Relaxed structures from a DFT study of Ru on Mo's site at the ⟨100⟩ edge dislocation in Mo (Im-3m)

They can include metastable forms and reference structures, such as a clean host or a free molecule. Learned potentials proposed many of the starting structures, and made any amorphous part.

The defect in the dipole's cell (Mo587Ru), relaxed in PBEsol with the first 380 atoms held:
588
Lattice="33.1361 0 0 0.0801 30.9729 2.2131 0 0 8.8525" pbc="T T T"
Mo 2.434 0.115 2.214
Mo 15.677 0.063 2.215
Mo 5.752 0.269 2.214
Mo 12.323 0.321 2.215
Mo 9.05 0.395 2.215
Mo 17.471 2.063 2.214
Mo 3.99 2.324 2.214
Mo 14.122 2.3 2.215
Mo 7.349 2.524 2.214
Mo 10.694 2.629 2.215
Mo 15.973 4.303 2.215
Mo 5.458 4.538 2.214
Mo 12.685 4.525 2.216
Mo 8.857 4.796 2.215
Mo 11.289 6.626 2.218
Mo 14.548 6.554 2.215
Mo 6.757 6.777 2.215
Mo 13.34 8.846 2.216
Mo 7.712 9.121 2.216
Mo 10.466 9.086 2.216
Mo 14.979 11.032 2.215
Mo 12.019 11.245 2.215
Mo 6.087 11.284 2.215
Mo 9.059 11.44 2.216
Mo 16.539 13.212 2.215
Mo 13.554 13.409 2.215
Mo 4.524 13.46 2.214
Mo 7.526 13.598 2.215
Mo 10.556 13.59 2.215
Mo 18.055 15.391 2.215
Mo 2.993 15.645 2.214
Mo 15.066 15.583 2.214
Mo 6.005 15.781 2.215
Mo 9.036 15.83 2.215
Mo 12.066 15.757 2.214
Mo 19.566 17.566 2.213
Mo 1.456 17.835 2.215
Mo 16.581 17.763 2.214
Mo 13.58 17.935 2.214
Mo 4.477 17.969 2.215
Mo 10.555 18.044 2.214
Mo 7.514 18.054 2.215
Mo 24.062 19.534 2.213
Mo 21.101 19.73 2.213
Mo 27.034 19.691 2.214
Mo 18.141 19.942 2.214
Mo 30.007 19.87 2.215
Mo 33.016 20.023 2.215
Mo 15.141 20.119 2.214
Mo 2.918 20.157 2.215
Mo 12.102 20.246 2.214
Mo 5.977 20.26 2.215
Mo 9.043 20.297 2.214
Mo 22.655 21.888 2.212
Mo 25.409 21.853 2.213
Mo 28.334 22.049 2.214
Mo 19.781 22.128 2.212
Mo 31.36 22.201 2.214
Mo 1.3 22.333 2.214
Mo 16.776 22.287 2.213
Mo 4.4 22.446 2.214
Mo 13.705 22.431 2.213
Mo 7.506 22.517 2.214
Mo 10.61 22.515 2.213
Mo 26.363 24.197 2.214
Mo 21.832 24.349 2.211
Mo 18.573 24.421 2.213
Mo 29.548 24.352 2.214
Mo 32.73 24.48 2.214
Mo 2.761 24.602 2.214
Mo 15.397 24.58 2.213
Mo 5.925 24.702 2.214
Mo 9.081 24.747 2.214
Mo 12.236 24.702 2.214
Mo 24.264 26.178 2.214
Mo 20.435 26.449 2.213
Mo 27.663 26.436 2.214
Mo 30.955 26.588 2.214
Mo 1.064 26.721 2.214
Mo 17.148 26.671 2.214
Mo 4.29 26.847 2.214
Mo 13.915 26.841 2.214
Mo 7.504 26.938 2.214
Mo 10.705 26.945 2.214
Mo 22.427 28.345 2.214
Mo 25.771 28.451 2.214
Mo 29.13 28.65 2.214
Mo 18.998 28.674 2.214
Mo 32.45 28.802 2.214
Mo 2.599 28.945 2.214
Mo 15.65 28.911 2.214
Mo 5.874 29.08 2.214
Mo 12.366 29.101 2.214
Mo 9.124 29.161 2.214
Mo 20.797 30.653 2.214
Mo 17.444 30.911 2.214
Mo 4.091 0.192 4.427
Mo 13.983 0.196 4.428
Mo 7.407 0.346 4.428
Mo 10.68 0.395 4.428
Mo 15.801 2.174 4.428
Mo 5.661 2.414 4.427
Mo 12.339 2.514 4.428
Mo 9 2.595 4.428
Mo 14.342 4.405 4.428
Mo 7.144 4.661 4.428
Mo 10.455 4.899 4.429
Mo 16.128 6.475 4.428
Mo 12.932 6.615 4.43
Mo 5.148 6.69 4.428
Mo 8.415 6.878 4.427
Mo 14.824 8.769 4.429
Mo 11.86 8.926 4.429
Mo 6.259 9.002 4.428
Mo 9.098 9.301 4.43
Mo 16.474 10.94 4.428
Mo 13.495 11.123 4.428
Mo 4.602 11.191 4.428
Mo 7.555 11.398 4.428
Mo 10.557 11.389 4.429
Mo 15.046 13.31 4.428
Mo 6.022 13.54 4.428
Mo 12.062 13.508 4.428
Mo 9.043 13.622 4.428
Mo 16.56 15.487 4.427
Mo 4.498 15.715 4.428
Mo 13.567 15.676 4.427
Mo 7.518 15.821 4.428
Mo 10.553 15.811 4.428
Mo 21.059 17.467 4.427
Mo 18.075 17.664 4.427
Mo 33.089 17.759 4.428
Mo 2.965 17.906 4.428
Mo 15.084 17.856 4.427
Mo 5.994 18.022 4.428
Mo 12.071 18.002 4.427
Mo 9.035 18.062 4.428
Mo 22.563 19.585 4.426
Mo 25.565 19.577 4.427
Mo 28.519 19.783 4.427
Mo 19.626 19.851 4.427
Mo 31.508 19.949 4.428
Mo 16.647 20.034 4.427
Mo 1.396 20.094 4.428
Mo 4.446 20.214 4.428
Mo 13.624 20.189 4.427
Mo 7.51 20.289 4.427
Mo 10.575 20.283 4.427
Mo 24.022 21.673 4.425
Mo 21.261 22.048 4.425
Mo 26.861 21.973 4.427
Mo 29.839 22.131 4.427
Mo 18.297 22.206 4.426
Mo 32.895 22.269 4.428
Mo 2.85 22.392 4.428
Mo 15.249 22.365 4.427
Mo 5.954 22.488 4.427
Mo 9.06 22.527 4.427
Mo 12.161 22.481 4.427
Mo 24.705 24.096 4.428
Mo 27.972 24.284 4.427
Mo 20.189 24.36 4.425
Mo 31.15 24.417 4.427
Mo 1.182 24.542 4.427
Mo 16.993 24.499 4.427
Mo 13.82 24.648 4.426
Mo 4.346 24.657 4.427
Mo 7.506 24.734 4.427
Mo 10.661 24.736 4.427
Mo 22.665 26.076 4.426
Mo 25.977 26.314 4.427
Mo 29.329 26.518 4.427
Mo 18.779 26.569 4.427
Mo 32.583 26.655 4.427
Mo 2.68 26.786 4.427
Mo 15.537 26.76 4.427
Mo 5.898 26.898 4.427
Mo 12.31 26.905 4.427
Mo 9.107 26.956 4.427
Mo 24.12 28.38 4.427
Mo 20.781 28.46 4.426
Mo 27.459 28.56 4.428
Mo 30.798 28.727 4.428
Mo 17.319 28.801 4.427
Mo 0.96 28.874 4.427
Mo 4.24 29.016 4.427
Mo 14.005 29.014 4.428
Mo 7.503 29.132 4.427
Mo 10.745 29.151 4.428
Mo 19.138 30.778 4.427
Mo 2.434 0.115 6.641
Mo 15.677 0.063 6.641
Mo 5.753 0.269 6.64
Mo 12.323 0.321 6.641
Mo 9.05 0.395 6.641
Mo 17.471 2.063 6.641
Mo 3.99 2.324 6.64
Mo 14.122 2.3 6.641
Mo 7.349 2.524 6.641
Mo 10.694 2.629 6.641
Mo 15.973 4.303 6.641
Mo 5.458 4.538 6.64
Mo 12.685 4.525 6.642
Mo 8.857 4.797 6.641
Mo 11.289 6.626 6.643
Mo 14.548 6.554 6.642
Mo 6.757 6.777 6.641
Mo 13.34 8.846 6.643
Mo 7.712 9.121 6.642
Mo 10.466 9.086 6.643
Mo 14.979 11.032 6.641
Mo 12.019 11.245 6.641
Mo 6.087 11.284 6.641
Mo 9.059 11.44 6.642
Mo 16.539 13.212 6.641
Mo 13.554 13.409 6.641
Mo 4.524 13.46 6.64
Mo 7.526 13.598 6.641
Mo 10.556 13.59 6.641
Mo 18.055 15.391 6.641
Mo 2.993 15.645 6.641
Mo 15.066 15.583 6.64
Mo 6.005 15.781 6.641
Mo 9.036 15.83 6.641
Mo 12.066 15.757 6.641
Mo 19.566 17.566 6.64
Mo 1.456 17.835 6.641
Mo 16.581 17.763 6.64
Mo 13.58 17.935 6.64
Mo 4.477 17.969 6.641
Mo 10.555 18.044 6.64
Mo 7.514 18.054 6.641
Mo 24.062 19.534 6.639
Mo 21.101 19.73 6.64
Mo 27.034 19.691 6.64
Mo 18.141 19.942 6.64
Mo 30.007 19.87 6.641
Mo 33.016 20.023 6.641
Mo 15.141 20.119 6.64
Mo 2.918 20.157 6.641
Mo 12.102 20.246 6.64
Mo 5.977 20.26 6.641
Mo 9.043 20.297 6.64
Mo 22.655 21.888 6.638
Mo 25.409 21.853 6.639
Mo 28.334 22.049 6.641
Mo 19.781 22.128 6.638
Mo 31.36 22.201 6.641
Mo 1.3 22.333 6.641
Mo 16.776 22.287 6.639
Mo 4.4 22.446 6.641
Mo 13.705 22.431 6.64
Mo 7.506 22.517 6.64
Mo 10.61 22.515 6.64
Mo 26.363 24.197 6.64
Mo 21.832 24.348 6.638
Mo 18.573 24.421 6.639
Mo 29.548 24.352 6.64
Mo 32.73 24.48 6.64
Mo 2.761 24.602 6.641
Mo 15.397 24.58 6.64
Mo 5.925 24.702 6.64
Mo 9.081 24.747 6.64
Mo 12.236 24.702 6.64
Mo 24.264 26.178 6.64
Mo 20.435 26.449 6.639
Mo 27.662 26.436 6.641
Mo 30.955 26.588 6.64
Mo 1.064 26.721 6.64
Mo 17.148 26.671 6.64
Mo 4.29 26.847 6.64
Mo 13.915 26.841 6.64
Mo 7.504 26.938 6.64
Mo 10.705 26.945 6.64
Mo 22.427 28.345 6.64
Mo 25.771 28.451 6.64
Mo 29.13 28.65 6.641
Mo 18.998 28.674 6.64
Mo 32.45 28.802 6.641
Mo 2.599 28.945 6.64
Mo 15.65 28.911 6.64
Mo 5.874 29.08 6.64
Mo 12.366 29.101 6.641
Mo 9.124 29.161 6.64
Mo 20.797 30.653 6.64
Mo 17.444 30.911 6.64
Mo 4.091 0.192 8.854
Mo 13.983 0.196 8.854
Mo 7.407 0.346 8.854
Mo 10.68 0.395 8.855
Mo 15.801 2.174 8.855
Mo 5.661 2.414 8.854
Mo 12.339 2.514 8.855
Mo 9 2.595 8.855
Mo 14.341 4.405 8.855
Mo 7.144 4.661 8.855
Mo 10.456 4.897 8.856
Mo 16.128 6.475 8.855
Mo 12.932 6.615 8.857
Mo 5.148 6.69 8.855
Mo 8.415 6.878 8.854
Mo 14.824 8.769 8.856
Mo 11.86 8.926 8.856
Mo 6.259 9.002 8.855
Mo 9.098 9.301 8.856
Mo 16.474 10.94 8.855
Mo 13.495 11.123 8.855
Mo 4.602 11.192 8.854
Mo 7.555 11.398 8.854
Mo 10.557 11.389 8.855
Mo 15.046 13.31 8.855
Mo 6.022 13.54 8.855
Mo 12.062 13.508 8.855
Mo 9.043 13.622 8.855
Mo 16.56 15.487 8.854
Mo 4.498 15.715 8.855
Mo 13.567 15.676 8.854
Mo 7.518 15.821 8.855
Mo 10.553 15.811 8.854
Mo 21.059 17.467 8.853
Mo 18.075 17.664 8.854
Mo 33.089 17.759 8.855
Mo 2.965 17.906 8.854
Mo 15.084 17.856 8.854
Mo 5.994 18.022 8.855
Mo 12.071 18.002 8.854
Mo 9.035 18.062 8.854
Mo 22.563 19.585 8.853
Mo 25.565 19.577 8.854
Mo 28.519 19.783 8.854
Mo 19.626 19.851 8.853
Mo 31.508 19.949 8.854
Mo 16.647 20.034 8.854
Mo 1.396 20.094 8.855
Mo 4.446 20.214 8.854
Mo 13.624 20.189 8.854
Mo 7.51 20.289 8.854
Mo 10.575 20.283 8.854
Mo 24.022 21.673 8.852
Mo 21.261 22.048 8.852
Mo 26.862 21.973 8.853
Mo 29.839 22.131 8.854
Mo 18.297 22.206 8.853
Mo 32.895 22.269 8.854
Mo 2.85 22.392 8.854
Mo 15.249 22.365 8.853
Mo 5.954 22.488 8.854
Mo 9.06 22.527 8.854
Mo 12.161 22.481 8.854
Mo 24.705 24.096 8.854
Mo 27.972 24.284 8.854
Mo 20.189 24.36 8.852
Mo 31.15 24.417 8.854
Mo 1.182 24.542 8.854
Mo 16.992 24.499 8.854
Mo 13.82 24.648 8.853
Mo 4.346 24.657 8.854
Mo 7.506 24.734 8.854
Mo 10.661 24.736 8.853
Mo 22.666 26.076 8.853
Mo 25.977 26.314 8.854
Mo 29.329 26.518 8.854
Mo 18.779 26.569 8.853
Mo 32.583 26.655 8.854
Mo 2.68 26.786 8.854
Mo 15.537 26.76 8.854
Mo 5.898 26.898 8.854
Mo 12.31 26.905 8.854
Mo 9.107 26.956 8.854
Mo 24.121 28.38 8.854
Mo 20.781 28.46 8.853
Mo 27.459 28.56 8.855
Mo 30.798 28.727 8.854
Mo 17.319 28.801 8.854
Mo 0.96 28.874 8.854
Mo 4.24 29.016 8.854
Mo 14.005 29.014 8.854
Mo 7.503 29.132 8.854
Mo 10.745 29.151 8.854
Mo 19.138 30.778 8.854
Mo 23.997 1.814 2.214
Mo 20.755 1.873 2.214
Mo 27.247 1.899 2.213
Mo 30.521 2.029 2.214
Mo 0.671 2.172 2.214
Mo 22.417 4.031 2.215
Mo 25.618 4.04 2.216
Mo 19.207 4.133 2.215
Mo 28.83 4.13 2.215
Mo 32.055 4.255 2.214
Mo 2.165 4.387 2.215
Mo 24.043 6.23 2.219
Mo 20.886 6.273 2.216
Mo 27.197 6.296 2.239
Mo 17.725 6.395 2.216
Mo 30.356 6.375 2.218
Mo 0.39 6.495 2.215
Mo 3.572 6.623 2.215
Mo 19.418 8.543 2.216
Mo 22.516 8.459 2.216
Mo 25.607 8.456 2.199
Mo 28.728 8.526 2.198
Mo 31.815 8.642 2.215
Mo 16.345 8.687 2.217
Mo 1.758 8.773 2.215
Mo 4.786 8.926 2.215
Mo 21.02 10.728 2.216
Mo 24.083 10.675 2.218
Mo 27.143 10.691 2.234
Mo 30.198 10.815 2.217
Mo 17.981 10.855 2.215
Mo 0.102 10.951 2.215
Mo 3.112 11.104 2.214
Mo 22.568 12.928 2.214
Mo 25.608 12.918 2.215
Mo 19.541 13.039 2.215
Mo 28.642 13.002 2.216
Mo 31.662 13.137 2.214
Mo 1.531 13.294 2.214
Mo 24.085 15.144 2.214
Mo 21.055 15.218 2.214
Mo 27.115 15.191 2.212
Mo 30.127 15.33 2.214
Mo 33.128 15.487 2.215
Mo 22.565 17.383 2.213
Mo 25.594 17.375 2.214
Mo 28.596 17.514 2.215
Mo 31.589 17.679 2.215
Mo 24.072 30.581 2.214
Mo 27.368 30.707 2.215
Mo 30.685 30.859 2.215
Mo 0.777 0.038 4.427
Mo 22.377 1.825 4.428
Mo 25.619 1.845 4.428
Mo 19.116 1.961 4.427
Mo 28.88 1.96 4.428
Mo 32.159 2.102 4.428
Mo 2.322 2.247 4.427
Mo 24.009 4.011 4.428
Mo 20.811 4.069 4.428
Mo 27.223 4.083 4.428
Mo 17.584 4.215 4.428
Mo 30.445 4.183 4.428
Mo 0.538 4.319 4.428
Mo 3.791 4.457 4.427
Mo 22.464 6.239 4.429
Mo 25.606 6.227 4.429
Mo 19.303 6.327 4.429
Mo 28.785 6.302 4.428
Mo 31.935 6.433 4.428
Mo 1.969 6.559 4.428
Mo 24.098 8.449 4.429
Mo 20.975 8.493 4.429
Ru 27.167 8.481 4.428
Mo 17.876 8.609 4.428
Mo 30.233 8.581 4.428
Mo 0.21 8.705 4.428
Mo 3.277 8.845 4.428
Mo 22.551 10.691 4.428
Mo 25.605 10.698 4.428
Mo 19.498 10.785 4.428
Mo 28.679 10.771 4.428
Mo 31.719 10.88 4.427
Mo 1.611 11.024 4.428
Mo 24.083 12.918 4.427
Mo 27.127 12.949 4.427
Mo 21.049 12.972 4.428
Mo 18.036 13.117 4.428
Mo 30.159 13.076 4.428
Mo 0.032 13.216 4.427
Mo 3.028 13.377 4.427
Mo 22.568 15.162 4.427
Mo 25.604 15.151 4.427
Mo 19.554 15.298 4.428
Mo 28.621 15.257 4.427
Mo 31.628 15.406 4.428
Mo 1.492 15.566 4.427
Mo 24.077 17.352 4.427
Mo 27.098 17.433 4.427
Mo 30.093 17.596 4.428
Mo 22.441 30.58 4.427
Mo 25.714 30.629 4.428
Mo 29.028 30.783 4.428
Mo 32.342 30.937 4.428
Mo 23.997 1.814 6.642
Mo 20.755 1.873 6.641
Mo 27.247 1.899 6.643
Mo 30.521 2.029 6.642
Mo 0.671 2.172 6.641
Mo 22.417 4.031 6.642
Mo 25.618 4.039 6.641
Mo 19.207 4.133 6.641
Mo 28.829 4.13 6.641
Mo 32.055 4.255 6.641
Mo 2.165 4.387 6.641
Mo 24.043 6.23 6.639
Mo 20.885 6.273 6.641
Mo 27.197 6.295 6.619
Mo 17.725 6.395 6.642
Mo 30.356 6.375 6.638
Mo 0.39 6.494 6.641
Mo 3.572 6.623 6.641
Mo 19.418 8.543 6.641
Mo 22.515 8.459 6.642
Mo 31.816 8.642 6.641
Mo 16.345 8.687 6.641
Mo 1.758 8.773 6.64
Mo 4.786 8.926 6.639
Mo 21.02 10.728 6.641
Mo 24.083 10.675 6.638
Mo 27.143 10.691 6.621
Mo 30.197 10.815 6.638
Mo 17.981 10.855 6.641
Mo 0.102 10.951 6.64
Mo 3.112 11.104 6.64
Mo 22.568 12.928 6.641
Mo 25.608 12.918 6.64
Mo 19.541 13.039 6.641
Mo 28.642 13.001 6.639
Mo 31.662 13.137 6.641
Mo 1.53 13.294 6.641
Mo 24.085 15.144 6.641
Mo 21.055 15.217 6.641
Mo 27.115 15.191 6.641
Mo 30.127 15.33 6.641
Mo 33.128 15.487 6.641
Mo 22.565 17.383 6.64
Mo 25.594 17.375 6.64
Mo 28.596 17.514 6.641
Mo 31.589 17.679 6.641
Mo 24.071 30.58 6.641
Mo 27.368 30.706 6.641
Mo 30.687 30.858 6.641
Mo 25.608 8.456 6.659
Mo 28.729 8.526 6.659
Mo 0.777 0.038 8.854
Mo 22.376 1.824 8.854
Mo 25.618 1.845 8.854
Mo 19.116 1.961 8.854
Mo 28.88 1.96 8.854
Mo 32.16 2.101 8.854
Mo 2.323 2.247 8.854
Mo 24.014 4.02 8.855
Mo 20.811 4.069 8.854
Mo 27.222 4.095 8.854
Mo 17.583 4.215 8.854
Mo 30.44 4.19 8.854
Mo 0.538 4.319 8.854
Mo 3.792 4.456 8.854
Mo 22.462 6.239 8.855
Mo 25.617 6.244 8.855
Mo 19.302 6.326 8.855
Mo 28.773 6.318 8.855
Mo 31.936 6.433 8.855
Mo 1.969 6.558 8.854
Mo 24.052 8.448 8.856
Mo 20.958 8.493 8.855
Mo 27.167 8.484 8.855
Mo 17.872 8.609 8.855
Mo 30.279 8.582 8.854
Mo 0.227 8.706 8.854
Mo 3.281 8.844 8.854
Mo 22.549 10.691 8.855
Mo 25.613 10.682 8.854
Mo 19.498 10.785 8.855
Mo 28.673 10.756 8.854
Mo 31.721 10.88 8.854
Mo 1.611 11.025 8.854
Mo 24.087 12.911 8.854
Mo 27.127 12.936 8.853
Mo 21.05 12.972 8.854
Mo 18.036 13.118 8.854
Mo 30.155 13.067 8.854
Mo 33.166 13.216 8.854
Mo 3.027 13.378 8.853
Mo 22.568 15.162 8.854
Mo 25.604 15.151 8.853
Mo 19.554 15.298 8.854
Mo 28.622 15.257 8.854
Mo 31.628 15.407 8.854
Mo 1.492 15.567 8.854
Mo 24.078 17.351 8.853
Mo 27.098 17.433 8.853
Mo 30.092 17.595 8.855
Mo 22.441 30.579 8.854
Mo 25.714 30.629 8.854
Mo 29.028 30.783 8.854
Mo 32.342 30.937 8.854

The defect in the perfect supercell (Mo251Ru), relaxed in PBEsol with the first 46 atoms held:
252
Lattice="21.9088 0 0 10.9544 19.9182 0 0 0 8.8525" pbc="T T T"
Mo 10.954 2.213 0
Mo 10.954 6.639 0
Mo 6.26 8.853 0
Mo 9.39 8.853 0
Mo 12.519 8.853 0
Mo 15.649 8.853 0
Mo 20.344 11.066 0
Mo 23.474 11.066 0
Mo 21.909 13.279 0
Mo 21.909 17.705 0
Mo 10.954 0 2.213
Mo 10.954 4.426 2.213
Mo 9.39 6.639 2.213
Mo 12.519 6.639 2.213
Mo 7.825 8.853 2.213
Mo 10.954 8.853 2.213
Mo 14.084 8.853 2.213
Mo 18.779 11.066 2.213
Mo 21.909 11.066 2.213
Mo 25.039 11.066 2.213
Mo 20.344 13.279 2.213
Mo 23.474 13.279 2.213
Mo 21.909 15.492 2.213
Mo 10.954 2.213 4.426
Mo 10.954 6.639 4.426
Mo 6.26 8.853 4.426
Mo 9.39 8.853 4.426
Mo 12.519 8.853 4.426
Mo 15.649 8.853 4.426
Mo 20.344 11.066 4.426
Mo 23.474 11.066 4.426
Mo 21.909 13.279 4.426
Mo 21.909 17.705 4.426
Mo 10.954 0 6.639
Mo 10.954 4.426 6.639
Mo 9.39 6.639 6.639
Mo 12.519 6.639 6.639
Mo 7.825 8.853 6.639
Mo 10.954 8.853 6.639
Mo 14.084 8.853 6.639
Mo 18.779 11.066 6.639
Mo 21.909 11.066 6.639
Mo 25.039 11.066 6.639
Mo 20.344 13.279 6.639
Mo 23.474 13.279 6.639
Mo 21.909 15.492 6.639
Ru 0 0.001 0
Mo 3.095 0.002 0
Mo 6.246 0.001 0
Mo 9.387 0 0
Mo 12.521 0 0
Mo 15.662 0 0
Mo 18.813 0 0
Mo 1.575 2.229 0.001
Mo 4.692 2.213 0
Mo 7.824 2.212 0
Mo 14.085 2.212 0
Mo 17.218 2.212 0
Mo 20.335 2.226 0
Mo 3.133 4.433 0
Mo 6.26 4.427 0.001
Mo 9.389 4.426 0
Mo 12.519 4.426 0
Mo 15.649 4.427 0
Mo 18.775 4.434 0
Mo 21.909 4.42 0
Mo 4.694 6.639 0.001
Mo 7.824 6.639 0
Mo 14.085 6.639 -0.001
Mo 17.215 6.638 0
Mo 20.345 6.637 0
Mo 23.472 6.637 0
Mo 18.779 8.853 0
Mo 21.909 8.852 0
Mo 25.039 8.853 0
Mo 7.825 11.067 0
Mo 10.954 11.067 0
Mo 14.084 11.066 0
Mo 17.214 11.066 0
Mo 26.604 11.067 0
Mo 9.391 13.283 0
Mo 12.518 13.283 0
Mo 15.648 13.281 0
Mo 18.778 13.28 0
Mo 25.039 13.28 0
Mo 28.17 13.281 -0.001
Mo 10.954 15.5 0
Mo 14.088 15.486 0
Mo 17.214 15.492 0
Mo 20.344 15.493 0
Mo 23.474 15.493 0
Mo 26.603 15.492 -0.001
Mo 29.73 15.487 0
Mo 12.528 17.694 0
Mo 15.645 17.707 0
Mo 18.778 17.707 0
Mo 25.039 17.706 0
Mo 28.171 17.706 0
Mo 31.288 17.692 -0.001
Mo 1.575 0.001 2.23
Mo 4.691 0.001 2.213
Mo 7.823 0 2.213
Mo 14.085 0 2.213
Mo 17.218 0 2.214
Mo 20.335 0.001 2.23
Mo 3.127 2.212 2.21
Mo 6.259 2.213 2.212
Mo 9.389 2.213 2.213
Mo 12.52 2.213 2.213
Mo 15.65 2.214 2.213
Mo 18.783 2.212 2.21
Mo 21.91 2.189 2.19
Mo 4.693 4.425 2.214
Mo 7.824 4.426 2.213
Mo 14.085 4.426 2.212
Mo 17.216 4.425 2.213
Mo 20.345 4.423 2.213
Mo 23.472 4.424 2.213
Mo 6.26 6.641 2.213
Mo 15.648 6.64 2.213
Mo 18.779 6.64 2.214
Mo 21.909 6.636 2.215
Mo 25.039 6.64 2.213
Mo 17.215 8.852 2.213
Mo 20.344 8.851 2.213
Mo 23.474 8.852 2.213
Mo 26.603 8.853 2.213
Mo 6.261 11.067 2.213
Mo 9.39 11.068 2.213
Mo 12.519 11.068 2.213
Mo 15.648 11.067 2.213
Mo 7.825 13.28 2.213
Mo 10.955 13.283 2.215
Mo 14.085 13.28 2.213
Mo 17.214 13.279 2.213
Mo 26.604 13.279 2.213
Mo 9.391 15.496 2.213
Mo 12.518 15.497 2.213
Mo 15.647 15.495 2.213
Mo 18.778 15.493 2.213
Mo 25.039 15.493 2.212
Mo 28.17 15.495 2.213
Mo 10.953 17.732 2.19
Mo 14.08 17.708 2.209
Mo 17.213 17.706 2.212
Mo 20.343 17.705 2.213
Mo 23.474 17.706 2.213
Mo 26.604 17.706 2.212
Mo 29.738 17.708 2.209
Mo 0 0.001 4.426
Mo 3.138 0.001 4.426
Mo 6.261 0 4.426
Mo 9.389 0 4.426
Mo 12.519 0.001 4.426
Mo 15.647 0.001 4.426
Mo 18.77 0.001 4.427
Mo 1.564 2.211 4.427
Mo 4.692 2.213 4.426
Mo 7.823 2.213 4.427
Mo 14.085 2.213 4.426
Mo 17.217 2.213 4.427
Mo 20.346 2.211 4.426
Mo 3.129 4.426 4.426
Mo 6.26 4.427 4.426
Mo 9.39 4.427 4.426
Mo 12.519 4.426 4.426
Mo 15.649 4.427 4.426
Mo 18.78 4.426 4.426
Mo 21.909 4.409 4.426
Mo 4.694 6.639 4.426
Mo 7.825 6.64 4.426
Mo 14.084 6.64 4.426
Mo 17.215 6.638 4.426
Mo 20.345 6.637 4.426
Mo 23.473 6.638 4.426
Mo 18.779 8.852 4.426
Mo 21.908 8.852 4.426
Mo 25.038 8.852 4.426
Mo 7.826 11.068 4.426
Mo 10.955 11.068 4.426
Mo 14.083 11.067 4.426
Mo 17.213 11.066 4.426
Mo 26.605 11.067 4.426
Mo 9.391 13.282 4.426
Mo 12.518 13.283 4.426
Mo 15.648 13.281 4.426
Mo 18.779 13.279 4.426
Mo 25.039 13.279 4.426
Mo 28.169 13.281 4.426
Mo 10.954 15.51 4.426
Mo 14.083 15.494 4.426
Mo 17.214 15.492 4.426
Mo 20.343 15.492 4.426
Mo 23.473 15.492 4.426
Mo 26.604 15.492 4.426
Mo 29.735 15.494 4.426
Mo 12.517 17.709 4.426
Mo 15.646 17.706 4.426
Mo 18.777 17.706 4.426
Mo 25.04 17.706 4.425
Mo 28.171 17.707 4.426
Mo 31.299 17.709 4.426
Mo 1.574 0.001 6.622
Mo 4.691 0.001 6.639
Mo 7.823 0.001 6.639
Mo 14.086 0 6.639
Mo 17.218 0.001 6.64
Mo 20.334 0.001 6.622
Mo 3.126 2.212 6.643
Mo 6.258 2.213 6.64
Mo 9.389 2.213 6.639
Mo 12.52 2.213 6.639
Mo 15.65 2.213 6.64
Mo 18.783 2.212 6.643
Mo 4.694 4.425 6.639
Mo 7.824 4.426 6.64
Mo 14.085 4.426 6.639
Mo 17.216 4.425 6.639
Mo 20.345 4.422 6.64
Mo 23.472 4.424 6.639
Mo 6.26 6.64 6.639
Mo 15.648 6.64 6.639
Mo 18.779 6.64 6.639
Mo 21.908 6.636 6.638
Mo 25.038 6.639 6.639
Mo 17.214 8.852 6.638
Mo 20.344 8.851 6.639
Mo 23.473 8.851 6.639
Mo 26.603 8.853 6.639
Mo 6.261 11.067 6.639
Mo 9.39 11.068 6.64
Mo 12.519 11.068 6.64
Mo 15.648 11.067 6.639
Mo 7.825 13.28 6.639
Mo 10.955 13.283 6.638
Mo 14.084 13.28 6.639
Mo 17.215 13.279 6.639
Mo 26.603 13.279 6.639
Mo 9.391 15.496 6.639
Mo 12.518 15.497 6.639
Mo 15.647 15.495 6.639
Mo 18.778 15.492 6.64
Mo 25.039 15.493 6.639
Mo 28.17 15.495 6.639
Mo 14.08 17.708 6.642
Mo 17.213 17.705 6.64
Mo 20.343 17.705 6.639
Mo 23.474 17.706 6.639
Mo 26.604 17.706 6.64
Mo 29.737 17.708 6.642
Mo 21.91 2.188 6.663
Mo 10.953 17.732 6.662
